With PBEsol, we obtain for Si: silicon with 1 Al added and 3 Si removed, in charge state +1, structure bf0e36 an energy relative to the initial configuration of 0.00 eV.